crystal & case & method & remark & result \\
\hline
(100)-(2×1) Si₀.₅Ge₀.₅ with one F on each dimer atom & etch step (*Ge)GeF3 + *Ge-F → *Ge + *Ge + GeF4(g) (GeF4 leaving, with a neighbour's F; once the site has reacted with 2 F2), 1.22 nm² surface cell & r2SCAN+rVV10 & this method missed its lab check on desorption; one random arrangement of the alloy & ΔE to the separated products 1.66 eV; energy change on desorption of the gaseous product 0.53 eV \\
reaction SiH₂Cl₂* → SiHCl₂* + H* on Si-terminated CoSi₂(111) precovered with 1.3 iPr-amd per nm² & 1.49 nm² cell, iPr-amd: N,N'-diisopropylacetamidinate & optB88-vdW//rev-vdW-DF2 & not checked against measurements & energy of reaction with all species adsorbed separately -0.91 eV \\
MoOF₄* → MoOF₃* + F* on Mo(110) precovered with 10.7 O/nm² & surface cell area 1.12 nm² & optB88-vdW//rev-vdW-DF2 & this method puts whole depositions too far uphill; the layer rearranges into a higher form than its reference, and a lower one may exist; an adsorbed state may be short-lived; the layer has a lower arrangement that the search missed & energy of reaction with all species adsorbed separately -0.79 eV \\
surface decomposition of AlFI₂* to AlI₂* + F* on the Al termination of Ni₂Al₃(101̄1) & - & optB88-vdW//rev-vdW-DF2 & this method puts whole depositions too far uphill & energy of reaction with all species adsorbed separately 0.20 eV \\